DFT results

4H-SiC (P63mc), C on Si's site next to vanadium (V, which isn't a vacancy) on Si's site, 4H polytype, charge -1, spin 1, on the quasi-cubic site of Si and the quasi-cubic site of Si, about C1 symmetry, nucleus: Si with 4 C at 1.85 to 1.90 Å, 3.03 Å from the atom with the most spin
functional: DD-PBE0 on HSE06 geometries
remark: the isotropic part lacks core polarization
isotropic ²⁹Si hyperfine coupling a: -18.2 MHz
axial ²⁹Si hyperfine coupling b (A∥ = a + 2b): -0.79 MHz